DFT-HSE06 predicts that BaLiTe3Y [Cmcm, orthorhombic] has a theoretical band gap of 1.5 eV.
DFT-HSE06 predicts that CaINSr [P-3m1, trigonal] has a volumetric mass density of 4.490 g/cc, a mean nearest-neighbour distance of 2.761 Å, a unit-cell edge length a of 3.899 Å, a c of 15.09 Å and a minimum pair distance r_min around Ca sites of 2.540 Å.